Computed values

Crystal, Case, Theory, Remark, "Infrared intensity (per cell, field normal to the surface) [km/mol]"
"(2×2)-O/Ru(0001), 0.25 ML in hcp hollow sites", "band of the symmetric Ti-N stretch of N bonded to two C and Ti (one mode per cell) at the reacting site after the step Ti(NMe2)4 → Ti(NMe2)3* + NMe2*, cell covering 1.0 square nanometres", rev-vdW-DF2, not checked against measurements; the product may have lower forms, 6.6
(101)-oriented alpha-cristobalite SiO2 with 4.9 Q3 Si-OH surface sites per nm², "band of the Si-O stretch of O bonded to Ge and Si (mixed with the Ge-O stretch of O bonded to Ge and Si; one mode per cell) at the reacting site after the step Ge-O-H* + Hf(NMe2)4 → Ge-O-Hf(NMe2)3* + HNMe2 (earlier: GeCl4 binds at O-H and loses Cl as HCl, then H2O replaces the grafted group's Cl with OH, releasing HCl (three times)), cell covering 1.6 square nanometres", rev-vdW-DF2, not checked against measurements; the product may have lower forms, 220
clean Ge(100)-p(2×2) with buckled dimers, "band of the N-C stretch of CH3 bonded to N (mixed with the C-C stretch of CH3 bonded to C; the 3rd highest in wavenumber of 3 such; 3 modes per cell) at the reacting site after the step Hf(NEtMe)4 → Hf(NEtMe)3* + NEtMe*, cell covering 1.3 square nanometres", r2SCAN+rVV10, not checked against measurements; the product may have lower forms, 16
otherwise H-saturated Si(111) surface, "band of the Ge-Cl stretch of Cl bonded to Ge (one mode per cell) at the reacting site before the step Cl* + H* → HCl(g) (at two neighbouring top atoms (Ge-Cl and Ge-H)), cell covering 1.2 square nanometres", rev-vdW-DF2, not checked against measurements, 13